## LaSc₂Ag (P4/mmm)
r²SCAN results
permittivity at 633 nm (ε1): -1.9
permittivity at 633 nm (ε2): 20

## Mg₇Au₂In (I4/mmm)
r²SCAN results
permittivity at 633 nm (ε1): -15
permittivity at 633 nm (ε2): 26

## Sc₂Zr (Cmcm)
r²SCAN results
permittivity at 633 nm (ε1): -1.1
permittivity at 633 nm (ε2): 24

## Ca₄AuGa (C2/c)
r²SCAN results
permittivity at 633 nm (ε1): -8.9
permittivity at 633 nm (ε2): 8.3

## Pd₂Cu₃Ag₂ (C2/m)
r²SCAN results
permittivity at 633 nm (ε1): -8.5
permittivity at 633 nm (ε2): 14

## Mn2Al (Cmcm)
r²SCAN results
permittivity at 633 nm (ε1): 1.2
permittivity at 633 nm (ε2): 19

## Ti2MnCu (P4/mmm)
r²SCAN results
permittivity at 633 nm (ε1): -3.5
permittivity at 633 nm (ε2): 14

## ScRhAgIn (F4̄3m)
r²SCAN results
permittivity at 633 nm (ε1): -0.08
permittivity at 633 nm (ε2): 11